half-Heusler YbPdBi: calculated and measured properties

Lattice constant a. Calculations give 6.749 Å with PBE and 6.703 Å with r²SCAN. Experiment gives 6.59 Å (MgAgAs type).